Computed values

ordered PtSe$_{0.5}$Te$_{1.5}$(010) surface (No. 8), slab thickness = 4.0 Å by r²SCAN (remark: doubtful: it includes the strain energy of another functional's geometry) -> specific surface energy 0.57 J m-2
ordered YSc$_2$Al$_{0.5}$Ga$_{0.5}$N$_4$ (No. 65) by PET-OMAD-S (machine-learned potential) -> ΔE$_f$ -1.57 eV atom⁻¹